Computed values

amorphous InGaZnO4 of low density (5.53 g/cm³), Zn atom (with a share of the trapped electrons; neighbours O at 1.95, 1.99 and 2.11 Å; nearest metal Zn at 2.52 Å; 2.46 Å from the defect) at an O vacancy holding one H (charge -1; as H on metal; the missing O was bonded to 1 Ga and 3 Zn; nearest metals Zn at 2.0 Å, Ga at 2.2 Å, Zn at 2.5 Å, Zn at 2.5 Å and Zn at 2.7 Å)
functional: r2SCAN meta-GGA
remark: a learned potential made the glass; it may ionize in a larger cell; metals trap two of the electrons, and in HSE06 such forms are almost never as stable as charge +1
number of s electrons gained within the atom's sphere on introducing the defect: 0.08